Simulation summary

monoclinic Ta3NbN4O4 (space group Cm, monoclinic), neutral Ta self-interstitial (Ta_i), supercell of 36 atoms by DFT-PBEsol -> total spin magnetic moment of the cell 0.965 μB, max. atomic spin moment ms 0.126 μB
monoclinic BaGa4Se7 (space group Pc, monoclinic), Sb substitutional on Se (Sb_Se) (site 7 of 7), on 1 of 14 sublattice sites by HSE06+D3(BJ) (remark: doubtful) -> total spin magnetic moment of the cell 0.000 μB, max. atomic spin moment ms 0.000 μB